Calculated properties

[r2SCAN+rVV10//rev-vdW-DF2] elementary step PF2* → PF* + F* at the Co/Si-terminated (100) surface of CoSi (remark: the same calculation in rev-vdW-DF2 missed its lab check; the slab's lower magnetic state isn't used): transition-state energy relative to the adsorbed reactant = 0.58 eV
[r2SCAN] polar orthorhombic (Pca21) HfO2 with Ti on 3.12% of the cation sites, stress-free, one quasi-random Hf31TiO64 cell (remark: not checked against measurements): Hill-averaged bulk modulus = 210 GPa, Hill average of the shear modulus, μ_H = 116 GPa
[harmonic transition-state theory on r2SCAN+rVV10//rev-vdW-DF2] surface reaction cyclo[CH2CH2CH2CH2CH](ads) → cyclo[CH2CH2CH2CHCH](ads) + H(ads) on IrSi(011) (Si termination, b < a < c setting) (remark: the same calculation in rev-vdW-DF2 missed its lab check on barriers): log10 k_f(200 °C) in s⁻¹ = 3.4, log10 k_f(300 °C) in s⁻¹ = 5.1, log10 k_f(400 °C) in s⁻¹ = 6.2, log10 k_b (s⁻¹ per site, unit coverages) at 300 °C = 7.1
[HISS] complex of added hydrogen and a trivalent carbon center (back-bonded to three Si) near the interface in SiO2-covered polar-face 4H-SiC, in the 4H-SiC, 0.9 Å away from interface 2 with SiO2, C face (000-1) (remark: one site in one model; a lower structure may be missing; the same calculation in HSE06 missed its lab check): ΔE_rxn of passivation by atom exchange with molecular H2 (< 0 if exothermic, mid-gap Fermi level in 4H-SiC) = -2.11 eV
[rev-vdW-DF2] trilayer with MoSe2 outer layers and a WSe2 middle layer, arranged AbA CaC AcA starting from the lowest layer, stacking sequence read from the bottom up, capital letters denote anions, lattice-matched by strain (remark: not checked against measurements): interlayer gap d between layers 1 and 2 from the bottom, measured between facing atomic planes = 3.168 Å, interlayer gap d between layers 2 and 3 from the bottom, measured between facing atomic planes = 3.170 Å
[HSE06 on r2SCAN geometries] a-InGaZnO4 obtained at a quenching rate of 270 K ps⁻¹, Zn atom (bonded to 4 O at 1.91 to 2.06 Å), melt-quench model no. 8, without defects (remark: such values missed their lab check; a learned potential made the glass): ⁶⁷Zn quadrupole coupling constant (C_Q) = -23.9 MHz
[optB88-vdW//rev-vdW-DF2] reaction AlH2(CH3)* → AlH2* + CH3* on Al-terminated γ-TiAl(110) (remark: this method puts whole depositions too far uphill): surface reaction energy ΔE, each adsorbate in its own cell = 0.49 eV
[harmonic transition-state theory on r2SCAN+rVV10//rev-vdW-DF2] formation of CH3CHCH2* and an adsorbed hydrogen atom from CH3CH2CH2* on silicon-terminated C49-type TiSi2(021) (Miller indices for a < c < b) (remark: the same calculation in rev-vdW-DF2 missed its lab check on barriers): log10 k_f(200 °C) in s⁻¹ = -2.9, log10 k_f(300 °C) in s⁻¹ = -0.2, log10 k_f(400 °C) in s⁻¹ = 1.7, log10 k_b (s⁻¹ per site, unit coverages) at 300 °C = 1.8